Within DFT (r2SCAN), Ba4Sn5Ge2 in P2/m is found to have a n(Ge 4s) per atom summed over filled states of 1.5, a band center ε_4s − EF of occupied Ge states of -8.73 eV, a n(Ge 4p) per atom summed over filled states of 3.2 and a band center ε_4p − EF of occupied Ge states of -2.84 eV.
Within r2SCAN+rVV10, BaInGe2Se6 in C2/c is found to have a n(Ba 5p) per atom summed over filled states of 6.0, a band center ε_5p − EF of occupied Ba states of -13.57 eV, a n(In 5s) per atom summed over filled states of 1.1, a band center ε_5s − EF of occupied In states of -6.66 eV, a n(In 5p) per atom summed over filled states of 1.6 and a n(Ge 4s) per atom summed over filled states of 1.4.
Within DFT (r2SCAN), ordered Cu3Ge0.5Si0.5 in P4/mmm is found to have a n(Cu 3d) per atom summed over filled states of 9.7, a band center ε_3d − EF of occupied Cu states of -3.58 eV, a n(Ge 4s) per atom summed over filled states of 1.6, a band center ε_4s − EF of occupied Ge states of -9.11 eV, a n(Ge 4p) per atom summed over filled states of 3.4 and a band center ε_4p − EF of occupied Ge states of -4.30 eV.
HfTiZn2In in Amm2 was studied in DFT (r2SCAN), where its n(Hf 5d) per atom summed over filled states equals 3.5, its band center ε_5d − EF of occupied Hf states equals -1.92 eV, its n(Ti 3d) per atom summed over filled states equals 3.1, its band center ε_3d − EF of occupied Ti states equals -1.15 eV, its n(Zn 3d) per atom summed over filled states equals 9.9 and its band center ε_3d − EF of occupied Zn states equals -7.35 eV.